Crystal & System & Functional & Remark & Shortest Ag-Mo distance [Å] & Bader charge of the Ag solute [e] & Expansion normal to the boundary, relative to the clean one [Å] \\
\hline
silver-containing Σ = 7 (321)[-111] symmetrical tilt boundary in body-centred cubic Mo & on Mo sites, solute coverage 2.69 atoms/nm² & r2SCAN meta-GGA & the solute changed the boundary's structure & 2.76 & -0.50 & 0.04 \\